Calculations on Yb3Co2H12 in No. 164 with DFT (r2SCAN) yield a ΔHf of -0.51 eV/atom. Calculations on SrAuIn3 in No. 107 with DFT (r2SCAN) yield a ΔHf of -0.56 eV/atom. With DFT (r2SCAN), we obtain for MoPd3 in No. 139 a ΔHf of -0.03 eV/atom. Calculations on Ag2MgFeF7 in No. 74 with r2SCAN+U yield a ΔHf of -2.45 eV/atom. Calculations on Ag6Au2Sb in No. 71 with DFT (r2SCAN) yield a ΔHf of 0.01 eV/atom. With DFT (r2SCAN), we obtain for Cs3NaCr2O8 in No. 164 a ΔHf of -2.14 eV/atom. With r2SCAN+rVV10, we obtain for RbTl2UCl8 in No. 10 a ΔHf of -1.77 eV/atom. With DFT (r2SCAN), we obtain for Ba4Bi3ZnO12 in Im-3m a ΔHf of -1.99 eV/atom. Calculations on Ti4Pt2In5 in No. 10 with DFT (r2SCAN) yield a ΔHf of -0.50 eV/atom. Calculations on CuS2Cl6 in No. 2 with r2SCAN+rVV10 yield a ΔHf of -0.45 eV/atom. Calculations on BaYbPBr in No. 160 with r2SCAN+rVV10 yield a ΔHf of -1.78 eV/atom. With r2SCAN+rVV10, we obtain for Na3GaBr4 in Cmmm a ΔHf of -1.45 eV/atom.